Simulation summary

[r2SCAN] antiperovskite Ni3ZnC(210), without spin polarization: specific surface energy = 2.02 J/m²
[r2SCAN] pyrite-type silica(210): specific surface energy = 0.35 J/m² [experiment: SiO2 (amorphous, fused silica): mean surface energy 0.3 J/m² (approximate, solid-vapour)]
[r2SCAN] SrCa2Ti2O7 (Cmc21), (010) surface (remark: perhaps lowered by a distortion): specific surface energy = 1.05 J/m²
[r2SCAN] PrNiRhAs2(111) (P4/nmm): specific surface energy = 1.11 J/m²
[r2SCAN] La2Zn2O5(001) (Pnma): specific surface energy = 0.97 J/m²
[r2SCAN] Sr7Ge2S6 (Fmm2), (113) surface: specific surface energy = 0.51 J/m²
[r2SCAN] Li2PdAl(110) (P42/mmc): specific surface energy = 1.12 J/m²
[r2SCAN+rVV10] Ba3Ge2Se2(302) (Amm2): specific surface energy = 0.44 J/m²
[r2SCAN] Mg3Sc2GeS4 (C2/m), (40-1) surface: specific surface energy = 0.54 J/m²
[r2SCAN] Na3Cu3As2S6(110) (I-43m) (remark: perhaps lowered by a distortion): specific surface energy = 0.28 J/m²
[r2SCAN+rVV10] BiZn8InSn2O8 (Cm), (001) surface: specific surface energy = 1.10 J/m²
[r2SCAN] silver antimonate(021) (Cmcm) (remark: may be polar): specific surface energy = 1.00 J/m²
[r2SCAN] Zr2IrAl3(01-12) (R-3m): specific surface energy = 2.07 J/m²
[r2SCAN] MgCuZn(031) (Imma): specific surface energy = 1.45 J/m²
[r2SCAN+rVV10] KBa6CaBi3Te3 (R3), (2-1-13) surface: specific surface energy = 0.58 J/m²
[r2SCAN+rVV10] Li2TbYTe4 (Cm), (010) surface: specific surface energy = 0.77 J/m²
[r2SCAN] YTiNb2S6 (P6322), (10-13) surface: specific surface energy = 0.99 J/m²
[r2SCAN] La2MoO6(102) (I41/acd): specific surface energy = 0.80 J/m²
[r2SCAN] actinium fluoride(10-10) (P63/mmc): specific surface energy = 0.60 J/m²
[r2SCAN+rVV10] sodium nitrate(311) (P4332): specific surface energy = 0.20 J/m²
[r2SCAN] WCo6Ga(111) (Fm-3m): specific surface energy = 2.08 J/m²
[r2SCAN] Li3LaN2 (P-3m1), (10-12) surface: specific surface energy = 0.32 J/m²
[r2SCAN] PtCr2O6(110) (P42/mnm): specific surface energy = 1.26 J/m²
[r2SCAN] L12 VRh3(221): specific surface energy = 2.70 J/m²